Computed values

| crystal | symmetry | case | functional | result |
|---|---|---|---|---|
| TiTaAgC | R3m | - | DFT-PBEsol | computed band gap Eg 0.0 eV |
| Li2PtO3 (lithium platinate) | C2/m | uniaxially strained by +1.5% along [100] | DFT-r2SCAN | wavenumber of the lowest-lying optical phonon at the Brillouin zone centre (negative if imaginary) 128.3 cm⁻¹; mean clamped-ion dielectric constant 5.061; long-wavelength refractive index n∞ averaged over polarisation directions 2.250 |